| compound | case | theory | remark | result |
|---|---|---|---|---|
| Cl-transfer step from adsorbed SiHCl3 to the Ir(111) surface, SiHCl3* → SiHCl2* + Cl* | - | rev-vdW-DF2 | not checked against measurements | reaction energy with each species adsorbed separately -1.39 eV |
| bare anatase TiO2(001) | etch step HF(g) → F (on 1 Ti) + H (on 1 O) (HF splitting its H-F bond, starting over Ti and O), in-plane supercell area: 1.28 nm2 | rev-vdW-DF2//r²SCAN+rVV10 | not checked against measurements | E(product) − E(separated reactants) -2.40 eV |